Computed values

Compound  Case  Theory  Remark  Result
bare Si(100) p(2×2) surface with tilted dimers  surface Si atom (bonded to 3 Si, and to C of the adsorbate; 0.3 Å below the adsorbate-free surface's top heavy atom; one of 2 alike) beside intact adsorbed benzotriazole, adsorbate coverage of 0.85 per nm²  r2SCAN+rVV10  -  minimum bond distance r_min(Si–Si) 2.35 Å; longest Si–Si bond length 2.43 Å; r(Si_surf–C_ads) 2.04 Å
uncovered (100) face of Si₀.₅Ge₀.₅, reconstructed into asymmetric dimers with primitive (2×2) periodicity  surface Si atom (bonded to 2 Si and Ge, and to N of the adsorbate; 0.6 Å below the adsorbate-free surface's top heavy atom) beside intact adsorbed pyridine, adsorbate coverage of 0.82 per nm²  r2SCAN+rVV10  one random arrangement of the alloy  minimum bond distance r_min(Si–Si) 2.36 Å; longest Si–Si bond length 2.37 Å; silicon–germanium bond length 2.52 Å; r(Si_surf–N_ads) 1.89 Å
pristine (001) facet of C54-type TiSi₂  surface Si atom (bonded to 2 Si and 4 Ti, and to C of the adsorbate; level with the adsorbate-free surface's top heavy atom) beside intact adsorbed HCOOH, adsorbate coverage of 0.64 per nm²  r2SCAN+rVV10  the thin slab distorts; the surface is metastable, as it has a lower form  minimum bond distance r_min(Si–Si) 2.51 Å; longest Si–Si bond length 2.52 Å; min. Si-Ti bond distance 2.62 Å; maximum Si–Ti bond length 2.92 Å; r(Si_surf–C_ads) 1.96 Å